{"compound": "amorphous SiO2 surface with 4.1 OH groups per nm²", "system": "band of the bend of CH bonded to two C and Ru (the 4th highest in wavenumber of 4 such; 6 modes per cell) at the reacting site before the step O-H* + O-Ru(C5H5)* → (O)2Ru* + CpH (earlier: RuCp2 binds at O-H and loses Cp as CpH), 1.5 nm² per periodic cell", "method": "r2SCAN+rVV10", "remark": "not checked against measurements; one small patch, and a learned potential made the glass", "IR intensity per cell from the dynamic dipole normal to the surface [km/mol]": 4.3}